DFT results

Calculations on Cu(i) in rutile (TiO2) with DD-RSH-CAM (remark: a lower state may be missing; this method missed its lab check on levels) yield an emission bandwidth at 300 K for electron capture by a center of charge +3 of 0.75 eV.
Calculations on the reaction Si-CH3 + H2 → Si-H + CH4 of one molecule with one Si-CH3 bond in OSG (SiCOH) with two methyl groups per three Si atoms (modeled as Si27C18O45H54) (at one 1.83 Å bond picked as typical, with the attacked Si bonded to 3 O and 1 C, and the leaving C to 3 H and 1 Si at angles of 109°, 111° and 112° to the bond) with PBE0-D3(BJ) on r2SCAN+rVV10 geometries (remark: not checked against measurements; the glass is a bond-switching model) yield a reactant complex energy with respect to the isolated molecule and the empty glass of -0.07 eV.
With RPBE//r2SCAN+rVV10, we obtain for the reaction MoCp2H2 → C10H11Mo* + H* (by C-H scission; MoCp2H2 = bis(cyclopentadienyl)dihydridomolybdenum) on clean Ru(0001) (1.01 nm² cell) (remark: r2SCAN+rVV10 missed its lab check on barriers; crowded by its periodic images) an apparent activation energy relative to the separated reactants of -0.35 eV.
Calculations on aqueous [RuF3(H2O)3] (octahedral, doublet) with ωB97M-V/SMD//B3LYP-D4 with no outer waters yield a minimum Ru–F Wiberg bond order of 0.45, a highest Wiberg bond index (WBI) between Ru and F of 0.50 and a Ru–O(water) Wiberg bond order of 0.31.
Calculations on a Cl atom (in Cl4Si2; bonded to Si, and to Ni of the surface) of reacted Si2Cl6 (split into Cl4Si2 (on Ni and Si) and 2 × Cl (on Si)) on bare (010) surface of NiSi (space group Pnma, b < a and b < c) (coverage 0.89 per nm²) with r2SCAN ΔSCF on r2SCAN+rVV10 geometries (remark: its lab check passed, but had no case like this; the thin slab distorts; the surface is metastable, as it has a lower form; other products may be lower) yield an E_B(Cl 2p3/2) (E_F = 0, calibrated to one experimental line) of 199.04 eV.
Calculations on Si(B) in B1 N1 [#216] (charge +1, atom: B with 4 N at 1.54 to 1.57 Å, 2.6 Å from the defect) with PBEsol ΔSCF on r2SCAN geometries (remark: such values missed their lab check, which had only other elements) yield a B 1s core-electron binding energy shift (ΔCEBE) relative to the pristine lattice of 0.84 eV.
Calculations on OH⁻-induced Si–Si cleavage of Si(SiH3)(OH)F-SiH3 in water (cluster model for Si) (3 further explicit waters, etchant at 1 mol/L, associative path) with ωB97M-V/SMD//B3LYP-D4 (remark: this method missed its lab check) yield an E_el(reactant complex) − E_el(separated reactants) of -88.6 kJ/mol, an electronic energy of TS1 (Si–O bond formation and 2 H transfers) relative to the separated reactants of -45.9 kJ/mol, a ΔE_elec of the first intermediate (adduct) vs. separated reactants of -99.7 kJ/mol, an E_el(TS2, Si–Si breaking) − E_el(separated reactants) of -82.6 kJ/mol, an electronic energy of the second intermediate (bond cleaved, new group on the central atom) relative to the separated reactants of -94.1 kJ/mol and an E_elec(TS3, H transfer) − ΣE_elec(isolated reactants) of -84.2 kJ/mol.
With transition-state theory on HSE06-D3(BJ)//r2SCAN+rVV10, we obtain for the reaction O-[C3H9Si]* + Mo(NtBu)2(NMe2)2 → O-Mo(NtBu)2(NMe2)* + [C3H9Si]NMe2 (Mo(NtBu)2(NMe2)2 = bis(tert-butylimido)bis(dimethylamido)molybdenum) at a full inhibitor layer of (dimethylamino)trimethylsilane (bound by SiMe3(NMe2) + H* → SiC3H9* + C2H7N; 2.7 per nm²), less one molecule per cell, on a-Al2O3 (7.2 OH/nm²) (1.11 nm² cell, gas at 10 Pa) (remark: not checked against measurements; crowded by its periodic images; one patch of a glass that a learned potential made; the slab has a lower form; with estimated vibrations) a log10 of the site-normalised net rate (s⁻¹) at 150 °C, parallel reactions not considered of -13.4, a log10 of the site-normalised net rate (s⁻¹) at 250 °C, parallel reactions not considered of -11.9 and a log10 of the site-normalised net rate (s⁻¹) at 350 °C, parallel reactions not considered of -10.9.
With HSE06//r2SCAN+rVV10, we obtain for the reaction 1/2 H2(g) → H(surface) on H-saturated Si(111) (one H bonded to each top Si atom) after 1.7 H per nm² has been adsorbed (1.15 nm² cell) (remark: r2SCAN+rVV10 missed its lab check on metals; a rebuilt layer, which a real surface needn't reach) a cumulative average reaction energy up to this coverage, starting from zero of 0.30 eV.
With r2SCAN+rVV10 on rescaled PBEsol geometries, we obtain for the (153) surface of N1 Ti1 [#225] (unreconstructed, vicinal to N-ended (111), lowest-energy edge termination in PBEsol at midway chemical potentials, whose least coordinated atom is N with 3 neighbours, with 1 fewer N atom per period than the crystal and its terraces would have) (remark: not checked against measurements) a surface energy per unit area (chemical potentials midway between the pure elements' limits) of 2.81 J/m^2.
Calculations on substitutional defect P_S in an unsupported 2H-MoS2 sheet one monolayer thick with dielectric-dependent range-separated hybrid r2SCAN yield a favored charge state with the Fermi energy at the gap centre of -1 e, a highest thermodynamically stable charge state of 0.00 e and a smallest stable q (signed) of -1 e.
Calculations on the gas-phase dissociative ionization e⁻ + SiCl3(O2CH) → SiCl2(O2CH) + Cl⁺ + 2 e⁻ with r2SCAN-D4//ωB97X-D3(BJ) (remark: not checked against measurements) yield a thermochemical threshold at 0 K of 17.65 eV.
Calculations on the reaction cyclo[CH(Si)CHCHCHCH]* → (Cp)* + Si* on Si-terminated CoSi2(111) with RPBE//rev-vdW-DF2 yield an activation barrier relative to the adsorbed reactant of 0.93 eV.
Calculations on substitutional Cl on the O site in amorphous In-Ga-O (In:Ga = 3:1) (at an O site originally bonded to In at 2.06 Å, In at 2.07 Å, In at 2.10 Å) with HSE (remark: a learned potential made the glass; not checked against measurements; one site in one model) yield an O-vacancy filling reaction energy vs. ½Cl2 (q_empty = 0, q_filled = +1, E_F at CBM, favorable below zero) of -1.84 eV and an O-vacancy filling reaction energy vs. ½Cl2 (q_empty = +2, q_filled = +1, E_F at CBM, favorable below zero) of -1.19 eV.
Calculations on tetragonal Hf0.5Zr0.5O2 (P42/nmc) doped with nitrogen on 3.12% of the anion sites, charge-balanced by oxygen vacancies on 1.56% of the O sites (stress-free, one quasi-random Hf16Zr16O61N2 cell) with r2SCAN+rVV10 yield a mean Hf charge state from Bader partitioning, positive for electron loss of 2.73 e, a mean Zr charge state from Bader partitioning, positive for electron loss of 2.68 e, a mean O charge state from Bader partitioning, positive for electron loss of -1.36 e and a mean N charge state from Bader partitioning, positive for electron loss of -1.76 e.
Calculations on an O atom (bonded to 2 In and 2 Zn; to 2 In and 1 Zn without the defect; 2.73 Å from the defect) at interstitial H (charge -1; as H on metal; nearest metals Zn at 1.6 Å, In at 1.9 Å, In at 2.4 Å, In at 3.1 Å and In at 3.2 Å) in amorphous In-Ga-Zn-O (In:Ga:Zn = 4:2:3) with LAK on r2SCAN geometries (remark: such values missed their lab check; a learned potential made the glass; usually not the lowest form at this charge; includes a lasting rearrangement of the glass) yield a ¹⁷O C_Q of 1.82 MHz.